Simulation summary

Fe$_2$Rh$_9$Pd intermetallic [P4/mmm] by r²SCAN -> magnetic moment per atom 0.00 μ_B/atom
Ni$_4$Pd$_2$Pt intermetallic [Cmmm] by r²SCAN -> worst-axis resistivity scaling figure of merit ρ$_0$ × λ 13.6 ×10⁻¹⁶ Ω m², transport spin polarization P$_t$ 36 %
Sr$_3$P$_6$O$_6$N$_8$ [P$\bar{3}$] by r²SCAN -> stiffness coefficient c$_{11}$ 220 GPa, stiffness coefficient c$_{12}$ 74.2 GPa, stiffness coefficient c$_{13}$ 36.9 GPa, stiffness coefficient c$_{33}$ 150 GPa, stiffness coefficient c$_{44}$ 46.4 GPa, stiffness coefficient c$_{14}$ 19.9 GPa
magnesium tin iodide (MgSnI$_4$) [C2/m] by r2SCAN+rVV10 -> E$_{hull}$ 16 meV/atom, cohesive energy 2.71 eV atom⁻¹, mass density 4.76 g/cm³, ΔE$_f$ with SOC -0.837 eV atom⁻¹